Calculated properties

With r2SCAN+rVV10, we obtain for (001)-oriented polar orthorhombic HfO$_2$ (space group Pca2_1) between short-circuited titanium-terminated TiN(111) electrodes (8 cation planes thick, rock-salt TiN strained to fit the film, abrupt single-domain model, polarization counted from cubic fluorite, with 1/2 O added and 1/2 H added for each outermost cation at its top interface, polarized toward the top interface, planes counted from the interface that the polarization points away from) (remark: not checked against measurements) a cation–anion polar displacement along the film normal in cation plane 2 of 0.27 Å, a cation–anion polar displacement along the film normal in cation plane 3 of 0.28 Å, a cation–anion polar displacement along the film normal in cation plane 4 of 0.28 Å, a cation–anion polar displacement along the film normal in cation plane 5 of 0.29 Å, a cation–anion polar displacement along the film normal in cation plane 6 of 0.29 Å and a cation–anion polar displacement along the film normal in cation plane 7 of 0.29 Å.
With r2SCAN+rVV10, we obtain for a short-circuited Mo(110)/Hf$_{0.5}$Zr$_{0.5}$O$_2$(001)/Mo(110) capacitor with a polar Pca2_1 film (8 cation planes thick, ordered alloy, bcc Mo strained to fit the film, abrupt single-domain model, polarization counted from cubic fluorite, polarized from bottom to top, with one added H atom between cation planes 4 and 5 from the bottom, one per 79 Å², neutral cell, planes counted from the interface that the polarization points away from) (remark: not checked against measurements) a cation–anion polar displacement along the film normal in cation plane 2 of 0.24 Å, a cation–anion polar displacement along the film normal in cation plane 3 of 0.25 Å, a cation–anion polar displacement along the film normal in cation plane 4 of 0.27 Å, a cation–anion polar displacement along the film normal in cation plane 5 of 0.33 Å, a cation–anion polar displacement along the film normal in cation plane 6 of 0.33 Å and a cation–anion polar displacement along the film normal in cation plane 7 of 0.33 Å.
With r2SCAN+rVV10, we obtain for a short-circuited W(110)/Hf$_{0.5}$Zr$_{0.5}$O$_2$(001)/W(110) capacitor with a polar Pca2_1 film (8 cation planes thick, ordered alloy, bcc W strained to fit the film, abrupt single-domain model, polarization counted from cubic fluorite, polarized from bottom to top, with one added H atom between cation planes 2 and 3 from the bottom, one per 79 Å², neutral cell, planes counted from the interface that the polarization points away from) (remark: not checked against measurements) a cation–anion polar displacement along the film normal in cation plane 2 of 0.26 Å, a cation–anion polar displacement along the film normal in cation plane 3 of 0.33 Å, a cation–anion polar displacement along the film normal in cation plane 4 of 0.33 Å, a cation–anion polar displacement along the film normal in cation plane 5 of 0.33 Å, a cation–anion polar displacement along the film normal in cation plane 6 of 0.33 Å and a cation–anion polar displacement along the film normal in cation plane 7 of 0.34 Å.